First-principles data

Nb5Ga3 (I4/mcm, tetragonal), V(Ga)⁰ center, 4a site (0, 0, 0.25), Ga-rich conditions by DFT-r2SCAN -> defect formation energy 3.1 eV
nordenskiöldine (CaSn(BO3)2), V(B)⁰ center, B-rich growth conditions by DFT-r2SCAN -> defect formation energy 10.1 eV
BaMg2P2 (P-3m1, trigonal), V(P)⁰ center, P-rich growth conditions by r2SCAN+rVV10 -> defect formation energy 3.9 eV
BaAgZr2F11 (I41/a, tetragonal), V(Ag)⁰ center, Ag-rich growth conditions by DFT-r2SCAN -> defect formation energy 1.0 eV
Ta5N6 (P63/mcm, hexagonal), V(N)⁰ center, N-rich growth conditions by DFT-r2SCAN -> defect formation energy 2.6 eV
CdO (I4/mcm, tetragonal), V(Cd)⁰ center, Cd-rich growth conditions by DFT-r2SCAN -> defect formation energy 4.4 eV
ScB12 (Fm-3m), neutral B vacancy, B-rich by DFT-r2SCAN -> defect formation energy 2.8 eV
Cu4O(PO4)2 (P-1, triclinic), V(Cu)⁰ center, 2i site at (0.39, 0.61, 0.76), Cu-rich conditions by DFT-r2SCAN -> defect formation energy 3.0 eV